## PdF3 (palladium trifluoride) in No. 150, Au at the Pd position (site 1 of 2), 1 out of 9
PBEsol results
energy of substitution: 1.08 eV

## CrCuSrAs2 in No. 119, Ca at the Sr position, 1 out of 5
r2SCAN results
energy of substitution: 0.40 eV

## BaGa2O4 (barium gallate) in No. 40, Zn at the Ga position, 1 out of 12
PET-OMat-S (machine-learned potential) results
energy of substitution: 2.25 eV

## Pb6S5Te in No. 10, Sb at the Te position, 1 out of 4
SevenNet-0 (machine-learned potential) results
energy of substitution: 0.99 eV

## ordered Ta0.5Nb0.5Mo3 in No. 123, W at the Nb position, 1 out of 4
PBEsol results
energy of substitution: 0.20 eV

## ordered CdS0.2Te0.8 in No. 8, Li at the Cd position (site 1 of 5), 1 out of 15
r2SCAN results
remark: doubtful
energy of substitution: -0.13 eV

## BaAg2SiSe2Te2 in C2, Cl substituting for Se, 1 in 8
HSE06 results
remark: doubtful: it includes the strain energy of another functional's geometry
energy of substitution: 1.01 eV

## Ca3HfPd4 in P4/mmm, Zr substituting for Hf, 1 in 4
PET-OMat-S (machine-learned potential) results
energy of substitution: 0.11 eV